Computed values

Formula; Symmetry; Case; Method; Remark; Result
Cu3Al; P-3m1; -; DFT (PBE); -; average volume per atom 12.8 Å^3/atom
Ga6AlN7; C2/m; +0.5% biaxial strain in the (100) plane; r2SCAN meta-GGA; -; "strain energy 0.609 meV atom⁻¹; mean in-plane stress σ∥ (positive = tensile) 2.085 GPa"
Ti2TaVO8; Pmm2; +4.5% shear strain between [100] and [001]; WC; -; "density of states within about 0.4 eV of the Fermi energy 0.297 states/eV per atom; near-EF spin polarization 51.32 %; largest local magnetic moment (spin contribution) 1.276 Bohr magnetons"
InGaAl3P5; Imm2; on the lattice of InGaAl3As5; revPBE+D3(BJ); -; electron band mass 0.12 m0
AgAu2N; P4/mmm; -; DFT (PBE); doubtful: it includes the strain energy of another functional's geometry; E_form 0.81 eV per atom
scheelite SrWO4; -; -1.5% biaxial strain in the (001) plane; WC; -; calculated VBM–CBM gap 4.33 eV
TiSiC2; P3m1; -; AM05; doubtful; electron band mass 0.29 m0
CaZn2O3; P3m1; -; SevenNet-0 (machine-learned potential); -; average volume per atom 14.1 Å^3/atom